Simulation summary

crystal; space group; case; method; remark; result
diamond cubic Si; Fd-3m; Al on Si's site next to interstitial Cu, in its lowest form at each charge; DFT (r2SCAN); -; "minimum principal component of the elastic dipole tensor for q = 0 (positive = expansive) 4.8 eV; intermediate principal elastic dipole component, charge 0 (sign convention: positive = expansive) 4.8 eV; P1 in the 0 charge state (elastic dipole principal values ordered P1 ≥ P2 ≥ P3, positive for dilatation of the crystal) 7.5 eV"
gaseous Bi(NMe2); -; name: (dimethylamido)bismuth; ωB97M-V//ωB97X-D3(BJ); "not checked against measurements; a ground state's spin is unsure"; "IP_ad 6.89 eV; vertical electron affinity 0.96 eV; EA_ad 1.12 eV"